r2SCAN+rVV10 gives Cu15Sn16I (space group R-3m) a density of 8.00 g/cm³, an energy above competing phases of 35 meV/atom, a cohesive energy of 3.72 eV/atom and a states at Fermi level of 0.33 per eV per atom.
r2SCAN gives the (10-11) facet of YNi2 (space group P6/mmm, no. 191) (remark: on (10−11), next to Ni and Y) a barrier to splitting gaseous CH4 in r2SCAN of 0.80 eV, a barrier to splitting adsorbed CH4 in r2SCAN of 0.99 eV, a transition-state energy for splitting CH4 in r2SCAN of 0.80 eV and an energy of CH4's fragments side by side in r2SCAN of -0.52 eV.
DD-RSH-CAM with spin-orbit coupling gives BaCaMgH6 (space group R3, no. 146) a calculated excess of the least direct gap over the band gap by DD-RSH-CAM of 0.08 eV.
HSE06 gives SrBi2O4 (space group C2/m) a calculated band gap of 3.99 eV.
r2SCAN gives Cs2BeSiTe4 (space group C2) a volume of 39.7 Å³ per atom.
r2SCAN+rVV10 gives SnSbSe2S2 (space group P-3m1) a density of 5.14 g/cm³, an energy above competing phases of 70 meV/atom, a cohesive energy of 3.28 eV/atom and a states at Fermi level of 0.24 per eV per atom.
r2SCAN+U gives Cu3NbO4 (space group I23, no. 197) a net moment of 0.00 μB per atom.
r2SCAN+rVV10 gives Ta2Mn2SiP (space group Pmc21) a volume of 13.5 Å³ per atom.
r2SCAN+rVV10 predicts that RbWO3 (space group Fd-3m, no. 227) has a largest atomic moment of 0.47 μB, a magnetisation of 0.16 T, a size of the spin polarisation at Fermi level of 100 % and a lead of parallel spins over the best other order of 23 meV per magnetic atom.
r2SCAN, against HSE06's band edges gives a vacant O site in calcite-type GaBO3 a defect's donor level, below the conduction-band bottom of 2.89 eV, a defect's acceptor level, above the valence-band top of 5.61 eV and a defect's deepest level, from the nearer band edge of 2.89 eV.
r2SCAN gives the (13-1) facet of Hf2TiO6 (space group P21/c, no. 14) a surface energy of 1.27 J/m².
r2SCAN gives CmC6 (space group Cmcm, no. 63) a calculated band gap of 0.00 eV.